First-principles data

crystal & system & functional & remark & binding energy E$_{b}$ (> 0 if bound) with respect to the H interstitial 7.0 Å deep in Si, for E$_{F}$ at the Si VBM [eV] & energy released on capture of an interstitial H atom from 7.0 Å inside the Si with the Fermi level midway between the VBM and CBM of Si [eV] & H binding energy referenced to an interstitial site 7.0 Å inside the Si (Fermi energy at the CBM of Si, positive if favorable) [eV] \\
\hline
SiO$_{2}$/Si(001) (model 2) & Si dangling bond (backed by three Si, a centre of the Pb family) with added H near the interface, 1.3 Å from interface 2 on the Si side & HSE & one site in one model; a lower structure may be missing; this method missed its lab check & 1.97 & 2.53 & 1.97 \\